Calculated properties

According to r2SCANh, RhVO₄ (rhodium vanadate) (P2₁) has a calculated bandgap of 1.32 eV. According to G0W0 from r2SCAN, Hf5Pt2Cu3In3Sn2 (C2) (start: r²SCAN) has a smallest direct quasiparticle gap from G0W0 on top of r2SCAN of 0.52 eV and a direct QP gap minus fundamental QP gap (G_0W_0 from r2SCAN) of 0.25 eV. According to HSE06, NaYSiO4 (Pnma) has a calculated minimum direct band gap of 6.22 eV, a calculated fundamental gap including spin–orbit effects of 6.06 eV, a calculated density of 3.69 g/cm³ and a signed distance to the hull of all other phases (positive above) of -27 meV per atom. At the PBEsol level, NdNiGe (Pnma) shows a heat of formation of -0.73 eV per atom. According to r2SCAN, In7GaGe7O24(CO4) (P1) has a calculated bandgap of 2.26 eV. According to r2SCAN+rVV10, Hf1 Mg2 Se8 Sn2 (C2/m) has a V/N of 24.8 A^3/atom. At the RPBE level, the (010) surface plane of Al2 La1 Rh1 (Cmcm) shows a RPBE ΔE_ads(*N) of -1.62 eV. According to r2SCAN, La1 O4 (Pcca) (remark: the magnetic order is undecided) has a maximum atomic magnetic moment μ_max of 0.31 μ_B, a saturation magnetisation μ_0M_s of 0.16 T and an E(lowest non-FM order) − E(FM) of 0.0 meV per magnetic atom.